Compound & Symmetry & System & Functional & Remark & Calculated bandgap energy [eV] & expt. \\
\hline
ordered Ta$_{0.5}$Nb$_{0.5}$ & P2$_{1}$/m & - & optB86b-vdW & - & 0.00 & - \\
V6AlSb & Pm-3 & - & PBEsol+SOC & - & 0.00 & - \\
Nb$_{2}$TaTi & F$\bar{4}$3m & constrained to the TiTaW$_{2}$ lattice & vdW-DF3-opt2 & - & 0.00 & - \\
AlSCl & P-1 & - & HSE06+D3 & - & 5.13 & - \\
Sr$_{2}$Ca$_{2}$SbBiO & I4mm & -2% uniaxial strain parallel to [001] & hybrid DFT (HSE06) & - & 1.39 & - \\
YTeF & C2/m & - & DD-RSH-CAM & - & 1.32 & - \\
c-BN & - & uniaxial ε_[001] = +2.4%, ε$_{⊥}$ = 0 & DFT (r2SCAN) & - & 4.73 & unstrained BN (cubic, F-43m): band gap 6.5 eV (300 K) \\
Li3PTeSe3 & Cm & - & DD-PBE0 & - & 2.87 & - \\
MoNb$_{4}$Ta & Cmmm & +1% uniaxial strain parallel to [100] & hybrid DFT (HSE06) & - & 0.00 & - \\
CuAlO2 & Pna21 & - & DFT (LDA) & doubtful: the result may owe much to the strain of another method's geometry & 0.21 & - \\
Mg$_{2}$SrO$_{3}$ & Immm & - & hybrid DFT (HSE06) & - & 4.92 & - \\
Mn$_{4}$PdCo$_{3}$ & Im$\bar{3}$m & - & PBEsol+DMFT & - & 0.00 & - \\